Simulation summary

| formula | space group | system | method | atomic volume [Å^3/atom] |
|---|---|---|---|---|
| ZrW2N3 | Immm | - | DFT (r2SCAN) | 11 |
| ordered NiGe0.5Si0.5 | No. 11 | at a pressure of 6 GPa | DFT (PBE) | 13 |
| TaP (tantalum phosphide) | No. 187 | - | PET-OMAD-S (machine-learned potential) | 15 |
| Ag2 Ga1 In1 Te4 | No. 82 | - | PET-MAD-S 1.6+D3(BJ) (machine-learned potential) | 32 |